First-principles data

* Sb2Ga2Se4TeS (space group Pm): DFT-LDA (remark: doubtful: it includes the strain energy of another functional's geometry) mixing energy relative to SbGaSe2Te and SbGaSe2S in the Pm structure 5.337 meV atom⁻¹